Calculated properties

1. GaSSi (R-3m, No. 166): r2SCAN+D4 formation energy from the elements -0.5 eV per atom
2. Al2Fe2SiTe2 (P21/m, No. 11): DFT (r2SCAN) formation energy from the elements -0.3 eV per atom
3. ordered InGe0.5Si0.5Se (R3m, No. 160): HSE06+D3 formation energy from the elements -0.4 eV per atom
4. BF7S (Pnma, No. 62): DFT (r2SCAN) formation energy from the elements -2.4 eV per atom [lab value: BF7S (phase not stated): formation enthalpy = -2025 kJ/mol (298 K)]
5. BaLa2O2 (I4/mmm): DFT (r2SCAN) formation energy from the elements -2.4 eV per atom
6. Gd3CuO6 (P-1): r2SCAN+U formation energy from the elements -3.0 eV per atom
7. Na3Se4 (C2): vdW-DF-cx formation energy from the elements -0.7 eV per atom
8. B3H2N3 (Pmmn, No. 59): r2SCAN+rVV10 formation energy from the elements -1.0 eV per atom
9. BMoRe (Fmmm, No. 69): DFT (r2SCAN) formation energy from the elements -0.3 eV per atom
10. F12Ga3Na2Zn (P-1, No. 2): DFT (r2SCAN) formation energy from the elements -2.7 eV per atom
11. Ba2S4Si (Pnma, No. 62): r2SCAN+rVV10 formation energy from the elements -1.9 eV per atom
12. AgMg3 (Pm-3m, No. 221): DFT-PBEsol formation energy from the elements -0.1 eV per atom